DFT results

## Ir4Cu3O12 in Im-3, neutral Cu_Ir center, 38-atom cell
r2SCAN meta-GGA results
average displacement of first-nearest-neighbor atoms away from the defect site: 0.040 angstrom
maximum host-atom displacement: 0.179 angstrom

## HfTiN2 in C2/m, (100) surface, 9.3 Å film
PET-OMat-S (machine-learned potential) results
surface energy γ: 2.39 J m-2

## TaW5Mo2 in I4/mmm
r2SCAN meta-GGA results
D(E) averaged from about 0.4 eV below to about 0.4 eV above EF: 0.408 states/eV per atom

## Hf3Ru4Al in R-3m, neutral Al-on-Hf antisite (14-fold site), 32-atom cell, from the pure elements
DFT (PBEsol) results
E_form: 0.55 eV